Calculated properties

At the r2SCAN+rVV10 level, a shorted capacitor of polar (Pca21) Hf0.5Zr0.5O2 (001) between W(110) electrodes (8 cation planes thick, ordered alloy, bcc W strained to fit the film, abrupt single-domain model, polarization counted from cubic fluorite, with 1/2 N added for each outermost cation at its top interface, polarized toward the top interface, planes counted from the interface that the polarization points away from) (remark: not checked against measurements) shows an out-of-plane polar shift between the cation and anion sublattices at cation layer 2 of 0.29 angstrom, an out-of-plane polar shift between the cation and anion sublattices at cation layer 3 of 0.30 angstrom, an out-of-plane polar shift between the cation and anion sublattices at cation layer 4 of 0.31 angstrom, an out-of-plane polar shift between the cation and anion sublattices at cation layer 5 of 0.31 angstrom, an out-of-plane polar shift between the cation and anion sublattices at cation layer 6 of 0.31 angstrom and an out-of-plane polar shift between the cation and anion sublattices at cation layer 7 of 0.32 angstrom.
According to r2SCAN+rVV10, a shorted capacitor of polar (Pca21) Hf0.5Zr0.5O2 (001) between Mo(110) electrodes (8 cation planes thick, ordered alloy, bcc Mo strained to fit the film, abrupt single-domain model, polarization counted from cubic fluorite, with Y in place of all the outermost cations and 1/2 O removed for each outermost cation at its top interface, polarized away from the top interface, planes counted from the interface that the polarization points away from) (remark: not checked against measurements) has an out-of-plane polar shift between the cation and anion sublattices at cation layer 2 of 0.23 angstrom, an out-of-plane polar shift between the cation and anion sublattices at cation layer 3 of 0.21 angstrom, an out-of-plane polar shift between the cation and anion sublattices at cation layer 4 of 0.21 angstrom, an out-of-plane polar shift between the cation and anion sublattices at cation layer 5 of 0.21 angstrom, an out-of-plane polar shift between the cation and anion sublattices at cation layer 6 of 0.20 angstrom and an out-of-plane polar shift between the cation and anion sublattices at cation layer 7 of 0.19 angstrom.